DFT results

Formula & System & Functional & Remark & Result \\
\hline
amorphous SiO$_2$ surface with an OH density of 4.1 nm⁻² & reaction Ru(PhEt)(Et-chd) → Ru(PhEt)* + Et-chd (Ru(PhEt)(Et-chd) = (1-ethyl-1,4-cyclohexadiene)(ethylbenzene)ruthenium) at a full inhibitor layer of butylphosphonic acid (bound by BuPO3H2 + OH* → PC4H10O3* + H2O; 3.4 per nm²), 1.45 nm² cell & HSE06-D3(BJ)//r2SCAN+rVV10 & not checked against measurements; from a constrained structure, not a true saddle; one patch of a glass that a learned potential made; the constraint may raise the top; the slab has a lower form; the true top may be higher & transition-state energy (relative to the separated reactants) 3.55 eV; activation barrier (from the adsorbed state) 4.52 eV; shift of the transition-state energy by the inhibitor (inhibited less uninhibited surface, each at its best site) 3.19 eV \\
amorphous Si$_3$N$_4$ surface with 4.3 NH$_2$ nm⁻² and 4.3 NH nm⁻² & reaction [C5H7O2]* + MoO2Br2 → Br* + [C5H7O2]MoO2Br at a full inhibitor layer of acetylacetone (enol) (bound by Hacac + NH2* → C5H7O2* + NH3; 3.4 per nm²), 1.16 nm² cell & rev-vdW-DF2//r2SCAN+rVV10 & not checked against measurements; a higher saddle may lie on the way; its edge-sharing tetrahedra may be unusually reactive; one patch of a glass that a learned potential made; the slab has a lower form & transition-state energy (relative to the separated reactants) 2.54 eV; activation barrier (from the adsorbed state) 3.36 eV \\